Computed values

| formula | symmetry | case | functional | remark | result |
|---|---|---|---|---|---|
| the reaction RhCl(PF3)2* → Rh(PF3)2* + Cl* on Rh(111) precovered with 5.1 C2H5 per nm² | - | 1.57 nm² cell | harmonic transition-state theory on RPBE//rev-vdW-DF2 | the barrier may be too high, as the path starts above the reactants' lowest state; no saddle was found on the path; may be too fast, as any rise to the separated fragments isn't counted | common logarithm of the reaction probability per surface collision from the gas phase at 300 °C, layer blocking not included -18.2 |
| PtAl | P2_13 | isolated [111] nanowire with a diameter of 1.18 nm, made, 64 atoms per repeat, as Al32Pt32, 300 K, current along the wire | RPBE on rescaled r2SCAN geometries | not checked against measurements | ballistic conductance G_b with E_F shifted by -0.1 eV 3.39 G₀ |